CdKI3 [Pm-3m, no. 221], P = 6 GPa / r2SCAN meta-GGA / lowest zone-centre optic mode frequency (negative when imaginary) 10.50 cm⁻¹
GeSnO3 [Amm2, no. 38] / GW (G0W0@LDA) / calculated Eg^dir 3.638 eV
Ga2In2SeTe3 [Fmm2, no. 42], ε_biax = -0.75% in the (001) plane / DFT-LDA / calculated electronic band gap 0.00 eV
Al2Ga3InN6 [P3m1, no. 156], ε_biax = -1.2% in the (0001) plane / DFT (PBE) / average electron effective mass 0.20 m₀
CdZn2S2Te [P3m1], +0.5% biaxial strain in the (11-20) plane / Stillinger-Weber (force field) / atomic volume 24.3 Å^3/atom
L10 FeNi [P4/mmm, no. 123] / EAM (force field) (remark: without LO-TO splitting) / highest optical phonon frequency at Γ 297 cm⁻¹
beta-NaS, ε_biax = +1% in the (0001) plane / PBE+D3(BJ) (remark: doubtful) / hole conductivity effective mass (directional harmonic mean) 0.940 m₀
NaCuH2S2 [Pccm], +1% biaxial strain in the (010) plane, other dimensions held / DFT (PBE) / average electron effective mass 0.34 m₀